Calculated properties

* low-density non-crystalline InGaZnO₄ (mass density 4.75 g/cm³), O atom (neighbours Ga at 1.84 Å (which has 4 O), Ga at 1.84 Å (4 O), In at 2.18 Å (5 O)), defect-free, melt-quenched sample 2, broadened by 1 eV, energy scale aligned to the experimental peak of ZnO: r2SCAN with a full core hole (remark: not checked against measurements; a learned potential made the glass) σ_abs at the only O K-edge peak 0.98 Mb
* amorphous In-Ga-Zn oxide (In:Ga:Zn = 1:3:2), O atom (neighbours Ga at 1.87 Å (which has 4 O), Ga at 1.92 Å (3 O), In at 2.09 Å (5 O); 2.3 Å from the defect) at an O vacancy (charge 0; the missing O was bonded to 1 In, 1 Ga and 1 Zn; nearest metals Ga at 1.4 Å, Zn at 1.6 Å, In at 2.4 Å, Ga at 3.1 Å and In at 3.4 Å), 1 eV broadening, energy scale calibrated to ZnO's measured peak: r2SCAN with a full core hole (remark: not checked against measurements; a learned potential made the glass) O K-edge XAS peak cross-section (1st of 3 peaks) 1.07 Mb, σ_peak (O K-edge, 2nd of 3 peaks) 0.74 Mb, peak absorption cross section σ_peak at the oxygen K edge (3rd peak out of 3) 0.43 Mb